When cubic Ba₄As₂S (Fd-3m, no. 227) is calculated with PBEsol+D3(BJ), the calculated direct gap Eg,dir is 0.927 eV.

We ran GW (G0W0@HSE06) on tetragonal GaBP₂ (P-4m2, no. 115) and found that its calculated direct gap Eg,dir is 1.790 eV.

When orthorhombic CdAu₂GeS₄ (Pmn2₁, no. 31) (+1.6% (100) biaxial strain) is calculated with HSE06, the calculated direct gap Eg,dir is 2.334 eV.

When hexagonal AgCa₂LiP₂ (P-6m2, no. 187) is calculated with LC-ωPBE, the calculated direct gap Eg,dir is 6.294 eV.